First-principles data

With HSE, we obtain for CaRhN in P4/mmm a density of states within about 0.4 eV of the Fermi level of 0.274 states/eV per atom. Calculations on La3Pt2AuIn3 in P-62m, hexagonal with v2-sregTM yield a density of states within about 0.4 eV of the Fermi level of 0.609 states/eV per atom. With BLYP, we obtain for MoSi2 in Pnma, orthorhombic a density of states within about 0.4 eV of the Fermi level of 0.112 states/eV per atom. With HISS, we obtain for a neutral Ir-on-Ga antisite (next to 4 Ga, 2 Hf and 8 Ir) in HfIr6Ga5 in Immm, orthorhombic (24 atoms per supercell) a density of states within about 0.4 eV of the Fermi level of 0.224 states/eV per atom. With GGA-PBEsol, we obtain for PtAu3Ag4 in P-1 a density of states within about 0.4 eV of the Fermi level of 0.336 states/eV per atom. Calculations on La3Rh9P2 in P-3m1, trigonal with r2SCAN+SOC yield a density of states within about 0.4 eV of the Fermi level of 0.606 states/eV per atom. With r2SCAN+SOC, we obtain for substitutional Sc on the Nb site in Nb3Rh in Pm-3n, cubic (site fraction 1/24) a density of states within about 0.4 eV of the Fermi level of 0.766 states/eV per atom. With HSE, we obtain for Hf4IrAu in P4/mmm, tetragonal a density of states within about 0.4 eV of the Fermi level of 0.396 states/eV per atom.